{"compound": "monoclinic CuMnO2", "method": "r2SCAN", "calculated band-gap energy [eV]": 0.90}